[r²SCAN] Ti4CoRh (P4/mmm): electric field gradient (EFG) Vzz at cobalt nuclei = -1.71 ×10²¹ V/m², Co quadrupolar asymmetry parameter ηQ = 0.00, absolute value of eQV_zz/h at the cobalt nucleus = 17.4 MHz, highest NQR transition frequency for Co = 3.73 MHz, electric field gradient (EFG) Vzz at rhodium nuclei = 0.46 ×10²¹ V/m², Rh quadrupolar asymmetry parameter ηQ = 0.00
[r²SCAN] CaPd2SrZn2 (P-3m1): electric field gradient (EFG) Vzz at zinc nuclei = 7.19 ×10²¹ V/m², Zn quadrupolar asymmetry parameter ηQ = 0.00, absolute value of eQV_zz/h at the zinc nucleus = 21.2 MHz, highest NQR transition frequency for Zn = 6.36 MHz
[r²SCAN+rVV10] Ca2InNSr (P4/mmm): electric field gradient (EFG) Vzz at nitrogen nuclei = 0.50 ×10²¹ V/m², N quadrupolar asymmetry parameter ηQ = 0.66, absolute value of eQV_zz/h at the nitrogen nucleus = 0.249 MHz, highest NQR transition frequency for N = 0.228 MHz
[r²SCAN+rVV10] Nb4Se8Sr (C2/m): electric field gradient (EFG) Vzz at strontium nuclei = -8.01 ×10²¹ V/m², Sr quadrupolar asymmetry parameter ηQ = 0.44, absolute value of eQV_zz/h at the strontium nucleus = 59.1 MHz, highest NQR transition frequency for Sr = 9.69 MHz
[r²SCAN] AgGa2Sr3 (Cmmm): electric field gradient (EFG) Vzz at silver nuclei = -1.20 ×10²¹ V/m², Ag quadrupolar asymmetry parameter ηQ = 0.15, electric field gradient (EFG) Vzz at gallium nuclei = -0.71 ×10²¹ V/m², Ga quadrupolar asymmetry parameter ηQ = 0.65, absolute value of eQV_zz/h at the gallium nucleus = 2.96 MHz, highest NQR transition frequency for Ga = 1.58 MHz
[r²SCAN] BaCuLa2S5 (I4/mcm): electric field gradient (EFG) Vzz at barium nuclei = -3.16 ×10²¹ V/m², Ba quadrupolar asymmetry parameter ηQ = 0.00, absolute value of eQV_zz/h at the barium nucleus = 18.0 MHz, highest NQR transition frequency for Ba = 9.01 MHz, electric field gradient (EFG) Vzz at lanthanum nuclei = -4.53 ×10²¹ V/m², La quadrupolar asymmetry parameter ηQ = 0.41
[r²SCAN] BaCaMg2Ge2 (P-3m1): electric field gradient (EFG) Vzz at barium nuclei = -3.61 ×10²¹ V/m², Ba quadrupolar asymmetry parameter ηQ = 0.00, absolute value of eQV_zz/h at the barium nucleus = 20.6 MHz, highest NQR transition frequency for Ba = 10.3 MHz, electric field gradient (EFG) Vzz at calcium nuclei = 0.25 ×10²¹ V/m², Ca quadrupolar asymmetry parameter ηQ = 0.00
[r²SCAN] GeMnPdRh (I-4m2): electric field gradient (EFG) Vzz at palladium nuclei = -2.45 ×10²¹ V/m², Pd quadrupolar asymmetry parameter ηQ = 0.31, absolute value of eQV_zz/h at the palladium nucleus = 39.1 MHz, highest NQR transition frequency for Pd = 11.5 MHz, electric field gradient (EFG) Vzz at germanium nuclei = 0.83 ×10²¹ V/m², Ge quadrupolar asymmetry parameter ηQ = 0.00